Crystal & Symmetry & Method & Result \\
\hline
Sr₄F₉ & #139 & DFT-r2SCAN & average net Bader charge per Sr atom 1.73 e; average net Bader charge per F atom -0.77 e \\
Y₅Hf₃N₈ & #166 & DFT-r2SCAN & unscreened intraband plasma energy 5.76 eV; lowest volume plasmon energy E_p 2.20 eV; width of the transparent region above the plasmon frequency 0.67 eV; plasmonic quality factor −ε_1/ε_2 at 633 nm 3.0; solar absorptance α_s (opaque) 36 %; visible light transmittance of a 10 nm film 94 % \\
Ti₂MnPtSb₂ & #160 & DFT-r2SCAN & titanium 3d occupation number per atom 2.9; mean energy of the filled titanium 3d states measured from the Fermi level -1.75 eV; manganese 3d occupation number per atom 6.0; mean energy of the filled manganese 3d states measured from the Fermi level -1.96 eV; platinum 5d occupation number per atom 9.0; mean energy of the filled platinum 5d states measured from the Fermi level -4.49 eV \\
TlFeTeO6 & P-31c & r²SCAN+U & E_form -1.3 eV per atom \\
CeCr(AsO₄)₂ & #147 & r²SCAN+U shifted to the HSE06 gap & photon energy hν at the 1 per micron onset of direct absorption 5.66 eV; theoretical E_onset − E_g 0.87 eV; photon energy hν at the 10 per micron onset of direct absorption 7.30 eV; α_dir(589 nm) 0.00 per μm; theoretical maximum power conversion efficiency of a 0.5 μm thick solar cell from direct absorption 0.0 % \\
Ca₂Pt₃Ga & #166 & DFT-r2SCAN & abs. cross section per particle volume (small sphere in water, 400–700 nm) 21 μm²/μm³; abs. cross section per particle volume (small sphere in water, 700–1350 nm) 4.1 μm²/μm³ \\
MgPd₁₅Cu₄ & #123 & DFT-r2SCAN & real permittivity ε′ at 633 nm -13; imaginary relative permittivity (2nk) at 633 nm 18 \\
C₅H₆AgN₃O₂ & #43 & r²SCAN+rVV10 & m_e* 4.40 m₀ \\